Formula, Symmetry, Functional, Computed Eg^dir [eV], Computed E_gap with SO coupling [eV]
PbZn(BO₃)₂, R-3, HSE06, 3.52, 3.03